LuAP (I4/mcm), free holes by r²SCAN with spin–orbit coupling → Seebeck coefficient at 300 K (doping 1e+18 per cm³) 796 μV/K, Seebeck coefficient at 300 K (doping 1e+19 per cm³) 597 μV/K, Seebeck coefficient at 300 K (doping 1e+20 per cm³) 400 μV/K, Seebeck coefficient at 300 K (doping 1e+21 per cm³) 207 μV/K
strontium yttrium oxide (Fd-3m), free holes by r²SCAN with spin–orbit coupling → Seebeck coefficient at 300 K (doping 1e+18 per cm³) 729 μV/K, Seebeck coefficient at 300 K (doping 1e+19 per cm³) 531 μV/K, Seebeck coefficient at 300 K (doping 1e+20 per cm³) 335 μV/K, Seebeck coefficient at 300 K (doping 1e+21 per cm³) 151 μV/K
Cs3IO5 (Cmcm), free holes by HSE06 with spin–orbit coupling (remark: The holes are so heavy that they may hop rather than move in bands, which the calculation assumes) → Seebeck coefficient at 300 K (doping 1e+18 per cm³) 803 μV/K, Seebeck coefficient at 300 K (doping 1e+19 per cm³) 604 μV/K, Seebeck coefficient at 300 K (doping 1e+20 per cm³) 406 μV/K, Seebeck coefficient at 300 K (doping 1e+21 per cm³) 204 μV/K
ordered Ba0.5Ca1.5Si5O3N6 (P1), conduction electrons by r²SCAN with spin–orbit coupling → Seebeck coefficient at 300 K (doping 1e+18 per cm³) -503 μV/K, Seebeck coefficient at 300 K (doping 1e+19 per cm³) -307 μV/K, Seebeck coefficient at 300 K (doping 1e+20 per cm³) -126 μV/K, Seebeck coefficient at 300 K (doping 1e+21 per cm³) -17 μV/K
ilmenite-type lithium metaarsenate, conduction electrons by HSE06 with spin–orbit coupling → Seebeck coefficient at 300 K (doping 1e+18 per cm³) -414 μV/K, Seebeck coefficient at 300 K (doping 1e+19 per cm³) -223 μV/K, Seebeck coefficient at 300 K (doping 1e+20 per cm³) -75 μV/K
CaAl2TiO6 (C2/c), electrons by r²SCAN with spin–orbit coupling (remark: The electrons are so heavy that they may hop rather than move in bands, which the calculation assumes) → Seebeck coefficient at 300 K (doping 1e+18 per cm³) -787 μV/K, Seebeck coefficient at 300 K (doping 1e+19 per cm³) -588 μV/K, Seebeck coefficient at 300 K (doping 1e+20 per cm³) -391 μV/K, Seebeck coefficient at 300 K (doping 1e+21 per cm³) -197 μV/K
La3BO3S3 (P-1), free holes by HSE06 with spin–orbit coupling → Seebeck coefficient at 300 K (doping 1e+18 per cm³) 513 μV/K, Seebeck coefficient at 300 K (doping 1e+19 per cm³) 319 μV/K, Seebeck coefficient at 300 K (doping 1e+20 per cm³) 151 μV/K, Seebeck coefficient at 300 K (doping 1e+21 per cm³) 38 μV/K
lutetium oxysulfide (P-3m1), conduction electrons by r²SCAN with spin–orbit coupling → Seebeck coefficient at 300 K (doping 1e+18 per cm³) -524 μV/K, Seebeck coefficient at 300 K (doping 1e+19 per cm³) -328 μV/K, Seebeck coefficient at 300 K (doping 1e+20 per cm³) -149 μV/K, Seebeck coefficient at 300 K (doping 1e+21 per cm³) -41 μV/K